First-principles data

Within vdW-DF-C09, a two-dimensional (2D) nanosheet of Bi₄Sb₂Te₆S₃ (remark: doubtful: it includes the strain energy of another functional's geometry) is found to have a mixing energy relative to isostructural Bi₄Sb₂Te₉ and Bi₄Sb₂S₉ sheets of 30.42 meV per atom.